Simulation summary

Crystal; System; Method; Remark; Result
elementary step SiH4* → SiH3* + H* on Cl-covered Mo(110) with 5.3 preadsorbed Cl atoms per nm²; periodic surface cell of 1.12 square nanometres; RPBE//rev-vdW-DF2; "the layer rearranges into a higher form than its reference, and a lower one may exist; it may split as it lands"; activation barrier from the adsorbed reactant 0.04 eV
CO2* → CO* + O* step on an Ru(0001) surface pre-dosed with 9.8 CO per nm²; periodic surface cell of 1.02 square nanometres; optB88-vdW//rev-vdW-DF2; "the same calculation in rev-vdW-DF2 missed its lab check on clean surfaces' barriers; the barrier may be too high, as the path starts above the reactants' lowest state"; "activation barrier from the adsorbed reactant 0.80 eV; reverse activation barrier from the separately adsorbed products 1.36 eV"